Q: What does r2SCAN+rVV10 give for an S atom (bonded to 2 Ru and Al of the surface) of adsorbed atomic S on bare RuAl(110) (coverage 1.00 per nm²)?
A: The adsorbate–substrate bond distance d(S–Ru) is 2.26 Å, the adsorbate–substrate bond distance d(S–Al) is 2.40 Å and the Δz above the uppermost heavy atom of the adsorbate-free surface is 1.7 Å.